Computed values

Q³ α-cristobalite SiO2(101) surface (4.9 SiOH nm⁻²), band of the Si-O stretch of OH bonded to Hf and Si (one mode per cell) at the reacting site after the step Hf-O-H* + ZrCl4 → Hf-O-ZrCl3* + HCl (earlier: HfCl4 binds at O-H and loses Cl as HCl, then H2O replaces the grafted group's Cl with OH, releasing HCl (three times)), 1.6 nm² cell by r2SCAN+rVV10 (remark: such values missed their lab check in r2SCAN+rVV10; the product may have lower forms; less sure, as it couples to atoms that were held) -> harmonic wavenumber 818 cm-1, harmonic wavenumber with D in place of H 791 cm-1